crystal, system, method, remark, ²H NMR quadrupolar coupling parameter C_Q [MHz], electric field gradient asymmetry parameter
am-InGaZnO4, "H atom (neighbours Ga at 1.63 Å (which has 3 O), Zn at 1.85 Å (3 O); nearest O at 2.71 and 2.78 Å) at an O vacancy holding one H (charge +1; as H on metal; the missing O was bonded to 2 Ga and 1 Zn; nearest metals Ga at 1.8 Å, Zn at 2.0 Å, Ga at 2.8 Å, Zn at 3.2 Å and In at 3.3 Å)", r2SCAN, "such values missed their lab check, which had only other elements; a learned potential made the glass", 0.069, 0.22